With ωB97M-V/SMD//B3LYP-D4, we obtain for the Si(OH)3–CH2OH molecule in water (starting structure, before any attack on the bond at the dash) a bond order (Wiberg) of the Si–C linkage to the departing fragment of 0.75, an IAO net charge q(Si) of the central atom of 1.87 e, a leaving-carbon IAO charge of -0.49 e, an E_HOMO of -10.588 eV and a LUMO energy level (E_LUMO, potentially a diffuse state) of 0.707 eV.
Calculations on a single Rh adatom at a B step (with a triangular microfacet) of Ru(0001) with r2SCAN+rVV10 (remark: the program warned about an electronic state; the slab's magnetism may be an artefact) yield an energy change for attachment to the step from the lower terrace, relative to the terrace site of -0.692 eV.
With ωB97M-V/SMD//B3LYP-D4, we obtain for the aqueous reaction CH3C(O)OOH + GeHF(SiH3)2 → CH3COOH + GeHF(SiH3)(OSiH3) (undissociated molecules at 1 mol/L in pure water, no explicit solvent) (remark: checked against only a few measurements) a Gibbs free energy change for the reaction at 25 °C of -447.4 kJ/mol and an electronic reaction energy of -454.5 kJ/mol.
With PBE0-D3(BJ)/SMD//B3LYP-D4 with no outer waters, we obtain for the aqueous conversion of [Cu(C6H5O7)(OH)(H2O)]²⁻ (distorted square pyramidal, doublet, ligand bound by 1 alcohol OH and 2 carboxyl O, protonated at coordinated alcohol O) to [Cu(C6H5O7)(OH)(H2O)2]²⁻ (octahedral, doublet, ligand bound by 1 alcohol OH and 2 carboxyl O, protonated at coordinated alcohol O) (balanced by liquid water; ligand, in any protonation state: citrate) (remark: not checked against measurements) a change in standard Gibbs free energy at 25 °C of 15.8 kJ/mol.
Calculations on interstitial O in amorphous Ga2O3 (at a site where it rests at charge 0 as a peroxide ion, with O bonded to Ga at 2.14 Å, Ga at 2.16 Å, and O bonded to Ga at 1.84 Å, Fermi level at the conduction band minimum, against ½O2) with r²SCAN (remark: a learned potential made the glass; not checked against measurements, and a related check on crystals missed; a single hole may be bound too weakly; one site in one model) yield a formation energy in charge state -1 of -0.80 eV.
Calculations on cleavage of the GaCl2–F bond in gas-phase GaFCl2 with r2SCAN-D4//ωB97X-D3(BJ) (remark: not checked against measurements) yield a bond cleavage energy at 0 K of 5.10 eV.
With RPBE on r2SCAN+rVV10 geometries, we obtain for θ-TaN(0001), with a full layer of NH in the places of the next N (remark: an idealized termination) a work function of 2.75 eV.
Calculations on the Rh–Rh pair (neutral atoms, isolated) (lowest electronic state found, unrestricted calculation) with scalar-relativistic r2SCAN yield a spin-squared expectation value ⟨S²⟩ at 0.8 Å of 2.03, a spin-squared expectation value ⟨S²⟩ at 0.9 Å of 2.03, a spin-squared expectation value ⟨S²⟩ at 1 Å of 2.02, a spin-squared expectation value ⟨S²⟩ at 1.1 Å of 2.01, a spin-squared expectation value ⟨S²⟩ at 1.2 Å of 2.01 and a spin-squared expectation value ⟨S²⟩ at 1.3 Å of 2.01.
With HSE06-D3(BJ)//r2SCAN+rVV10, we obtain for the reaction [C6H6N]* + Ru(tmm)(CO)3 → [C6H6N]Ru(tmm)(CO)2* + CO (Ru(tmm)(CO)3 = tricarbonyl(trimethylenemethane)ruthenium) at a full inhibitor layer of aniline (bound by aniline + OH* → C6H6N* + H2O; 2.7 per nm²) on amorphous TiO2 with 4.1 OH per nm² (1.46 nm² cell) (remark: not checked against measurements; an unconfirmed saddle; one patch of a glass that a learned potential made) a saddle-point energy relative to the isolated reactants of 1.04 eV and a barrier height measured from the adsorbed state of 2.01 eV.
Calculations on N_{O} in cubic In2O3 (charge +3, spin 1, about C1 symmetry, nucleus: In with 5 O at 2.09 to 2.19 Å, 2.62 Å from the atom with the most spin) with r2SCAN on HSE06 geometries (remark: the isotropic part lacks core polarization) yield a Fermi contact hyperfine parameter a of ¹¹⁵In of -38.8 MHz and an axial hyperfine parameter b for indium-115 (with A∥ = a + 2b) of 3.87 MHz.
With HSE06+D3(BJ), we obtain for an O vacancy with added H near the interface of amorphous HfO2 on monolayer WSe2 (2.0 Å deep in a-HfO2, measured from interface 1) (remark: one site in one model; the defect moves or rebonds away from this site; includes a wider rearrangement of the stack; a lower structure may be missing; the passivant doesn't stay bonded at the defect; binding against interstitial H probably comes from the glass's unlike sites, not an attraction; a nearby site is lower; a lower state of another sort isn't counted; an unsure charge correction; not checked against measurements) a binding energy (positive if bound) relative to interstitial H 5.3 Å into the amorphous HfO2 (Fermi level at mid-gap of monolayer WSe2) of 0.47 eV.
With RPBE, we obtain for the Σ25 (430)[001] symmetric tilt grain boundary in rock-salt TiN (remark: not checked against measurements) a work of separation, W_sep of 1.55 J/m2.
Calculations on P on Ge's site next to interstitial H in diamond-cubic Ge (Fd-3m) (at the measured lattice, charge 0, C3v symmetry, local vibrational mode: the highest of 4, mainly a stretch of Ge-H) with r²SCAN (remark: the structure may be metastable in r2SCAN) yield a deuterium isotopic shift Δν in the harmonic approximation (D substituted for the defect H) of -510.4 cm^-1 and a ν(H)/ν(D) (harmonic, H → D at the defect) of 1.407.
With r2SCAN+rVV10, we obtain for a freestanding polar orthorhombic (Pmn2_1) HfO2 (110) slab with 5 cation layers (indexed with a = 3.4 Å, b = 5.1 Å, c = 3.8 Å, clean slab biaxially strained by -3%) (remark: not checked against measurements) a cation interlayer distance d_1,2, counted from the surface and averaged over the two sides of the slab of 2.910 angstrom and a cation interlayer distance d_2,3, counted from the surface and averaged over the two sides of the slab of 2.957 angstrom.
With r2SCAN+rVV10 with HSE06 band edges, we obtain for Ba_{In} in InP (remark: this method missed its lab check) a highest thermodynamically stable charge state of 1 e and a lowest stable net charge of -1 e.
Calculations on a Ga atom (bonded to 5 O; to 4 O without the defect; 3.53 Å from the defect) at an O vacancy holding one H (charge +1; as H on metal; the missing O was bonded to 3 In and 1 Ga; nearest metals In at 2.0 Å, In at 2.2 Å, In at 2.3 Å, Ga at 2.9 Å and In at 3.7 Å) in amorphous In-Ga oxide (In:Ga = 3:1) with HSE06 on r2SCAN geometries (remark: such values missed their lab check; a learned potential made the glass) yield a nuclear quadrupole coupling constant C_Q of ⁷¹Ga of -32.5 MHz.
With PBE0-D3(BJ)//ωB97X-D3(BJ), we obtain for cleavage of the NHCl–Cl bond in gas-phase NHCl2 (remark: not checked against measurements) a bond cleavage energy at 0 K of 1.95 eV.
With HSE06-D3(BJ)//r2SCAN+rVV10, we obtain for the reaction O-H* + AlMe2(OiPr) → O-AlMe(OiPr)* + CH4 (AlMe2(OiPr) = isopropoxodimethylaluminium) on methylated amorphous SiO2 (a model of SiOCH), with 2.8 Si-CH3 and 1.4 OH per nm² (1.45 nm² cell) (remark: r2SCAN+rVV10 missed its lab check on barriers; one patch of a glass that a learned potential made; the slab may have a lower form) a barrier height measured from the adsorbed state of 0.72 eV and a saddle-point energy relative to the isolated reactants of -0.80 eV.
With transition-state theory on rev-vdW-DF2//r2SCAN+rVV10, we obtain for the reaction MoCp2H2 → MoH2(C5H5)* + C5H5* (MoCp2H2 = bis(cyclopentadienyl)dihydridomolybdenum) on clean (111) facet of Cu (0.88 nm² periodic slab, gas held at 10 Pa) (remark: this method missed its lab check on sticking probabilities; a higher saddle may lie on the way; the product can fall back, so it assumes a further step that takes 1 s; the saddle covers only part of the step; with estimated vibrations) a log10 of the site-normalised net rate (s⁻¹) at 150 °C, parallel reactions not considered of -5.5, a log10 of the site-normalised net rate (s⁻¹) at 250 °C, parallel reactions not considered of -6.9, a log10 of the site-normalised net rate (s⁻¹) at 350 °C, parallel reactions not considered of -7.9 and a log10 of the site-normalised net rate (s⁻¹) at 450 °C, parallel reactions not considered of -8.6.
Calculations on one impact of a neutral 35 eV Ar atom on dimerized Si(100) (2×1) with a single F chemisorbed on every dimer atom (incident along the normal, on a line that passes 1.31 Å from Si 2.5 Å below the top and 0.63 Å from Si 3.9 Å below the top, slab at 0 K, at the moment of the greatest force on the projectile) with RPBE on r2SCAN geometries (remark: not checked against measurements; one trajectory, not a mean) yield a potential energy V (zero for the slab at rest with the projectile far away) of 18.99 eV.
Calculations on Ag in place of one Ru atom 0.2 Å below the Ru/Si-terminated CsCl-type RuSi(110) surface with RPBE on rescaled rev-vdW-DF2 geometries (remark: the same calculation in rev-vdW-DF2 missed its lab check on pure metals; reference state: run without spin, though it may be magnetic) yield a solute segregation energy (zero at the corresponding site 4.2 Å deep, negative where this site is more stable) of -2.03 eV.
With r²SCAN, we obtain for Au_{Mg} in MgO (defect charge +1, spin magnetic moment 2 μB) an Au–O interatomic distance (6 closest O neighbours) of 2.18 angstrom and an Au–O stretching force constant for the 6 nearest O neighbors of 7.5 eV/Å².
With transition-state theory on rev-vdW-DF2//r2SCAN+rVV10, we obtain for tetrakis(dimethylamido)hafnium adsorbed on a full inhibitor layer of butylphosphonic acid (bound by BuPO3H2 + OH* → PC4H10O3* + H2O; 5.4 per nm²), less one molecule per cell, on amorphous Al2O3 with 7.2 OH/nm² (1.11 nm² periodic slab, gas held at 10 Pa) (remark: not checked against measurements; one patch of a glass that a learned potential made; the reference layer relaxed to a lower form; the slab has a lower form; with estimated vibrations) a log10(equilibrium coverage) of the molecularly adsorbed species at 250 °C, as a fraction of sites and with reactions neglected of -8.5.
With LAK, we obtain for Al substituting for Hf in a TiN(001)/monoclinic HfO2(010)/TiN(001) stack carrying 3.7 extra O atoms per nm² (in monoclinic HfO2, 3.3 Å from the outermost electrode layer at interface 1, site with 6 O nearest neighbours, areal density 9.4×10¹³ cm⁻²) (remark: one site in one model; not checked against measurements) an E_f(EF = electrode Fermi level) vs. fcc Al and hcp Hf of 1.47 eV.